Simulation summary

DFT-PBEsol run on orthorhombic TiTaAl6 [Cmmm], neutral point defect V_Al (site 1 of 3), simulation box of 32 atoms finished: DOS within ~0.4 eV of E_F = 0.432 states/eV per atom
DFT-r2SCAN run on orthorhombic Hf3MoN4 [Pmn21] finished: DOS within ~0.4 eV of E_F = 0.338 states/eV per atom
r2SCAN+D3(BJ) run on trigonal Pt3TeSe5 [P3m1], point defect Bi_Pt (site 2 of 3), 1/12 substitution finished: DOS within ~0.4 eV of E_F = 0.237 states/eV per atom
DFT-PBE run on tetragonal SrCa6Pb [P4/mmm] finished: DOS within ~0.4 eV of E_F = 0.838 states/eV per atom
DFT-PBE run on Ni2AuInBi [P3m1], neutral Bi-on-Ni antisite (next to 3 Au, 3 Bi, 2 In and 3 Ni), 30-atom cell finished: DOS within ~0.4 eV of E_F = 0.458 states/eV per atom
optB88-vdW run on orthorhombic TaNb2CN2 [Imm2], point defect Hf_Nb (site 2 of 2), (001) biaxial strain ε_∥ = +1.5% (ordered-cell indexing), 25% Hf finished: DOS within ~0.4 eV of E_F = 0.383 states/eV per atom
revPBE+D3(BJ) run on tetragonal BaAl4 [I4/mmm], at a (001) biaxial strain of +1.5% finished: DOS within ~0.4 eV of E_F = 0.284 states/eV per atom
DFT (LDA) run on trigonal Zr3CN2 [P-3m1], neutral point defect N_C, simulation box of 36 atoms finished: DOS within ~0.4 eV of E_F = 0.274 states/eV per atom
DFT-PBE run on cubic InSn [Pm-3m] (remark: doubtful) finished: DOS within ~0.4 eV of E_F = 0.570 states/eV per atom, alloy formation energy referenced to the Im-3m phases of indium and tin = 12.75 meV atom⁻¹
DFT (LDA) run on monoclinic Li5Al4 [C2/m] finished: DOS within ~0.4 eV of E_F = 0.159 states/eV per atom
DFT-r2SCAN run on hexagonal Th2Ni17 [P63/mmc] finished: DOS within ~0.4 eV of E_F = 1.053 states/eV per atom, spin polarization near E_F = -61.46 %, largest atomic spin magnetic moment = 0.596 Bohr magnetons
RPBE run on monoclinic NbSe2 [Cm] (remark: doubtful) finished: DOS within ~0.4 eV of E_F = 0.703 states/eV per atom
DFT-PBEsol run on Si2CGe [R3m] finished: DOS within ~0.4 eV of E_F = 0.211 states/eV per atom
DFT-PBE run on rhombohedral Pd4Si3Ge [R3] (remark: doubtful: the average over energy may be far from the value at the Fermi level itself, and can even change the other way) finished: DOS within ~0.4 eV of E_F = 0.374 states/eV per atom
DFT-PBE run on hexagonal LiYGa4 [P-6m2], point defect Hf_Y, x_Hf = 16.7% (remark: doubtful) finished: DOS within ~0.4 eV of E_F = 0.190 states/eV per atom
DFT-PBE run on hcp Ti finished: DOS within ~0.4 eV of E_F = 1.258 states/eV per atom
DFT-PBEsol run on trigonal Sn4SiGe3 [P3m1], point defect Mn_Si, +3% biaxial strain in the (0001) plane (indexed on the ordered cell), 1 in 4 finished: DOS within ~0.4 eV of E_F = 0.242 states/eV per atom, spin polarization near E_F = 6.21 %, net spin magnetization integrated over the cell = 3.698 Bohr magnetons, largest atomic spin magnetic moment = 3.436 Bohr magnetons
DFT (LDA) run on triclinic MoWIr2O8 [P-1] finished: DOS within ~0.4 eV of E_F = 0.457 states/eV per atom, spin polarization near E_F = 17.00 %, largest atomic spin magnetic moment = 0.499 Bohr magnetons
vdW-DF2 run on monoclinic LiCo2O4 [P2/m], point defect Fe_Co (site 2 of 2), x_Fe = 12.5% finished: DOS within ~0.4 eV of E_F = 0.530 states/eV per atom, spin polarization near E_F = -60.26 %, net spin magnetization integrated over the cell = 4.991 Bohr magnetons, largest atomic spin magnetic moment = 1.970 Bohr magnetons
DFT-PBEsol run on AlB2-type ZrB2 [P6/mmm] finished: DOS within ~0.4 eV of E_F = 0.098 states/eV per atom
DFT-PBEsol run on rhombohedral Ti2NbTa2C5 [R3m] finished: DOS within ~0.4 eV of E_F = 0.300 states/eV per atom
DFT-r2SCAN run on hexagonal MoAs [P63/mmc] finished: DOS within ~0.4 eV of E_F = 0.451 states/eV per atom
DFT-PBEsol run on SiSn [P3m1], Al substituting for Si (next to 4 Si), 1 in 12 finished: DOS within ~0.4 eV of E_F = 0.131 states/eV per atom
GFN1-xTB (tight binding) run on trigonal TiMoS2Se2 [P3m1], point defect Bi_Ti, 1/4 substitution (remark: doubtful: it relaxed to a cell whose proportions differ from the given one's by over 8%) finished: DOS within ~0.4 eV of E_F = 0.556 states/eV per atom
DFT-PBEsol run on rhombohedral RuCu4Al10 [R-3m], point defect Cd_Al (site 5 of 5), x_Cd = 10% finished: DOS within ~0.4 eV of E_F = 0.344 states/eV per atom
DFT-PBEsol run on cubic Li [Im-3m] finished: DOS within ~0.4 eV of E_F = 0.488 states/eV per atom, shear modulus (VRH average) = 4.31 GPa, modulus of elasticity (Hill average) = 11.71 GPa, stiffness matrix element C11 = 14.82 GPa, stiffness matrix element C12 = 13.29 GPa, stiffness matrix element C44 = 10.97 GPa [measured: shear modulus = 4.2 GPa (β (bcc, A2)), Young's modulus = 11.7 GPa (bcc), C11 = 13.5 GPa (bcc, 298 K), C12 = 11.3 GPa (bcc, single crystal, 195 K, adiabatic), C44 = 8.89 GPa (bcc, single crystal, 298 K)]
DFT-r2SCAN run on Hf2CSn MAX phase, neutral point defect V_C, simulation box of 32 atoms (remark: doubtful) finished: DOS within ~0.4 eV of E_F = 0.372 states/eV per atom
vdW-DF-cx run on tetragonal VCoPd3Ni3 [P-4m2] (remark: doubtful) finished: DOS within ~0.4 eV of E_F = 1.282 states/eV per atom, spin polarization near E_F = -60.93 %, largest atomic spin magnetic moment = 1.868 Bohr magnetons
LDA (VWN) run on L12 NbZn3, point defect Cd_Zn, 1/24 substitution finished: DOS within ~0.4 eV of E_F = 0.361 states/eV per atom
DFT-PBEsol run on trigonal Ta3VZr4C4N4 [P3m1] finished: DOS within ~0.4 eV of E_F = 0.630 states/eV per atom, spin polarization near E_F = 1.52 %
DFT (LDA) run on tetragonal WSi2 [I4/mmm], neutral point defect V_W, simulation box of 27 atoms finished: DOS within ~0.4 eV of E_F = 0.159 states/eV per atom
WC run on hexagonal WMoN2 [P63/mmc] finished: DOS within ~0.4 eV of E_F = 0.370 states/eV per atom